crystal	case	method	remark	vertical transition level relative to the a-HfO₂ valence band maximum, q = -1 → 0 [eV]	E(q = 0, geometry of q = -1) − E(q = 0, relaxed geometry) [eV]	mass-weighted atomic displacement on charge capture or emission, ΔQ (0/-1) [amu^½ Å]
regular Si atom (as a self-trapping site) near the interface of amorphous HfO2 on amorphous SiO2	2.2 Å into the amorphous SiO2 from interface 1, at a site bonded to 4 O	HSE06	one site in one model; one charge is only metastable; this method missed its lab check; includes rebonding	2.32	3.46	13.0